Simulation summary

[PBE] K4Li2Y3H10 [I4mm]: ρ_calc = 2.09 g/cm3, signed distance to the hull of all other phases (positive above) = 51 meV per atom, cohesion energy = 2.62 eV/atom, total DOS at the Fermi energy = 0.17 per eV per atom
[r2SCAN+U] NiAlF6 [No. 2]: ρ_calc = 3.92 g/cm3, signed distance to the hull of all other phases (positive above) = 52 meV per atom
[r2SCAN+rVV10] TlSb2AsTe2 [No. 164]: ρ_calc = 7.21 g/cm3, signed distance to the hull of all other phases (positive above) = 54 meV per atom, cohesion energy = 2.78 eV/atom, total DOS at the Fermi energy = 0.01 per eV per atom
[r2SCAN] Li2AgSn2 [I41/amd]: ρ_calc = 5.67 g/cm3, signed distance to the hull of all other phases (positive above) = -27 meV per atom, cohesion energy = 2.83 eV/atom, total DOS at the Fermi energy = 0.22 per eV per atom